First-principles data

[r2SCAN+D3(BJ)] CsRbNa2ZrTiO6 [Amm2]: calculated E_gap = 4.09 eV
[HISS+SOC] V3MoN4 [P-6m2]: calculated E_gap = 0.00 eV
[PBEsol] PtS [P4₂/m, no. 84], under biaxial strain of -0.75% in the (001) plane: calculated E_gap = 0.24 eV [observed: PtS (tetragonal, B17, P42/mmc): band gap 0.64 eV (polycrystal, thermal gap, p-type)]
[sX-LDA] HfSnO4 [Cmmm]: calculated E_gap = 4.32 eV